First-principles data

P-3m1 ZrTe2(0001) on R-3m PdCoO2(01-12); r2SCAN+rVV10; W_sep 0.53 J m⁻²; smallest cross-interface atomic separation 2.72 Å; work function of ZrTe₂ minus that of PdCoO₂ -0.07 eV
Si₀.₀₆₂₅Ge₀.₈₄₃₇₅Sn₀.₀₉₃₇₅–In₀.₀₆₂₅Al₀.₆₂₅Ga₀.₃₁₂₅As heterointerface (substrate: Ge(110)); HSE06 with spin–orbit coupling; band offset VBM(Si₀.₀₆₂₅Ge₀.₈₄₃₇₅Sn₀.₀₉₃₇₅) − VBM(In₀.₀₆₂₅Al₀.₆₂₅Ga₀.₃₁₂₅As) 1.118 eV; calculated Eg(Si₀.₀₆₂₅Ge₀.₈₄₃₇₅Sn₀.₀₉₃₇₅) 0.433 eV; calculated Eg(In₀.₀₆₂₅Al₀.₆₂₅Ga₀.₃₁₂₅As) 1.867 eV